Computed values

HSE06 hybrid DFT predicts that the Pt$_\text{Pd}$ defect (site 1 of 3) in Ca$_3$La$_3$Pd$_4$ (No. 5) (1 in 12) (remark: doubtful: it includes the strain energy of another functional's geometry) has a ΔE$_{sub}$ of -0.63 eV.
MACE-MPA-0 (machine-learned potential) gives the In$_\text{Re}$ defect in Nb$_2$WReSe$_8$ (No. 25) (1 in 4) (remark: doubtful: it includes the strain energy of another functional's geometry) a ΔE$_{sub}$ of 0.26 eV.